{"formula": "vacancy-ordered double perovskite ZrCs2Cl6", "xc": "DFT (r2SCAN)", "density [g/cm3]": 3.283, "mean nearest-neighbor separation [Å]": 2.751, "cell parameter a [Å]": 10.48, "average of the 6 shortest interatomic distances from the Zr site [Å]": 2.477, "lab value": "density = 3.33 g/cm³ (cubic), a = 10.43 Å (K2PtCl6 type (J1_1))"}
{"formula": "WSiC2", "sg": "No. 115", "xc": "DFT (r2SCAN)", "ab-plane ρ × λ [10⁻¹⁶ Ω m²]": 7.179, "bulk resistivity × MFP, c direction [10⁻¹⁶ Ω m²]": 8.526}